DFT results

Task: estimate the r2SCAN+U result for the (12-1) surface of Ca2MnTaO6 [P21/m] (ending in half a plane of O over half a plane of O and 2 O).
Answer: calculated gap at face 0.85 eV

Task: estimate the r2SCAN result for the (10-17) surface of MgHfN2 [R-3m] (ending in half a plane of Mg over N).
Answer: calculated gap at face 1.47 eV

Task: estimate the r2SCAN+rVV10 result for a (011) slab of Sc₂TeS₂ [Immm, no. 71] (S termination above Sc).
Answer: calculated gap at face 1.04 eV

Q: What does r2SCAN give for a (110) slab of ZnGaON [Pmc2₁, no. 26] (ZnGaON termination above ZnGaON)?
A: The calculated gap at face is 1.10 eV.

Q: What does r2SCAN give for a (101) slab of indium iridium oxide In₂IrO₆ [P4₂/mnm, no. 136] (InO termination above O)?
A: The calculated gap at face is 0.00 eV.

Q: What does r2SCAN+rVV10 give for the (10-11) surface of RbHoSe2 [R-3m] (ending in half a plane of Rb over Se) (remark: 4f levels left out)?
A: The calculated gap at face is 2.25 eV.

Task: estimate the r2SCAN+rVV10 result for a (0001) slab of bismuth sulfide Bi₂S₃ [R3̄m, no. 166] (S termination above Bi).
Answer: calculated gap at face 0.98 eV

Task: estimate the r2SCAN result for a (010) slab of orthorhombic AgGaS₂ (S termination above AgGa).
Answer: calculated gap at face 1.71 eV